DFT results

Calculations on monoclinic SnGeO₄ [P2₁/c] with PBE yield a heat of formation of -1.43 eV atom⁻¹.

With PET-OMat-S (machine-learned potential), we obtain for monoclinic Hf₃ZrTi₂N₆ [Pm] a heat of formation of -1.79 eV atom⁻¹.

Calculations on orthorhombic Sb₂Se₃ [Pnma] with r2SCAN+D3(BJ) (remark: doubtful: it includes the strain energy of another functional's geometry) yield a heat of formation of -0.28 eV atom⁻¹. When it is measured, the formation enthalpy is -127.7 kJ/mol (298 K).

With AM05, we obtain for rhombohedral LuInAl₂O₆ [R3] a heat of formation of -2.77 eV atom⁻¹.